Computed values

According to AM05, Mg2SiGeSb4 (I-4) has a mean atomic volume of 30.8 Å³/atom.
According to r²SCAN, tetragonal IrSi (iridium monosilicide) (P4/nmm) has a mass per unit volume of 13.22 g/cm³, an average nearest-neighbor distance ⟨dNN⟩ of 2.408 Å, a length of lattice vector a of 3.237 Å, a c lattice constant of 5.279 Å and an average Ir-site bond length (6 nearest neighbors) of 2.506 Å. In the lab, IrSi (Pnma) shows a density of 13.065 g/cm³ (X-ray).
According to GGA-PBEsol, tetragonal NbCa₂O₄ (I4/mmm) has a frequency of the lowest Γ-point optical mode (negative values denote imaginary frequencies) of -63.99 cm^-1.
According to HSE, tetragonal AlGa₂Ta (I-4m2) has a mean density of states in a window of roughly ±0.2 eV centred on EF of 0.091 states/eV per atom, a shear modulus (VRH average) of 105.8 GPa, an E_Hill of 255.2 GPa, a C11 of 271.7 GPa, a C12 of 112.6 GPa and a C13 of 57.75 GPa.